First-principles data

| Crystal | Case | Theory | Remark | Minimum bond distance r_min(Ru–Ru) [Å] | d_max(Ru–Ru) [Å] | Ru(surface)-Cl(adsorbate) bond distance [Å] |
|---|---|---|---|---|---|---|
| O-precovered Ru(0001) (0.25 ML, hcp sites, 2×2) | surface Ru atom (bonded to 9 Ru, and to Cl of the adsorbate; 1.2 Å below the adsorbate-free surface's top heavy atom; one of 2 alike) beside reacted SiMe3Cl (split into C3H9Si (on O) and Cl (on Ru)), surface concentration Γ = 0.99 nm⁻² | r²SCAN+rVV10 | other products may be lower | 2.56 | 2.75 | 2.45 |